First-principles data

formula; symmetry; case; method; result
AuNiZn4; P4/mmm, no. 123; -; DFT (r2SCAN); "electronic density of states near the Fermi level (within about 0.2 eV) 0.285 states/eV per atom; elastic constant C11 135.8 GPa; elastic constant C12 142.2 GPa; elastic constant C13 112.3 GPa; elastic constant C33 166.4 GPa; elastic constant C44 71.48 GPa"
AlPtGe; F-43m, no. 216; -; DFT (r2SCAN); "electronic density of states near the Fermi level (within about 0.2 eV) 0.347 states/eV per atom; avg. Fermi velocity vF 8.944 10⁵ m/s"
Al2PtNi; P4/mmm, no. 123; +1.6% uniaxial strain along [001]; DFT (r2SCAN); "electronic density of states near the Fermi level (within about 0.2 eV) 0.424 states/eV per atom; avg. Fermi velocity vF 6.471 10⁵ m/s; total energy per atom referenced to zero strain 0.959 meV per atom; axial stress under uniaxial loading (tensile positive) 1.339 GPa"
YLaGe2; Amm2, no. 38; -; DFT (LDA); "electronic density of states near the Fermi level (within about 0.2 eV) 0.671 states/eV per atom; avg. Fermi velocity vF 3.494 10⁵ m/s"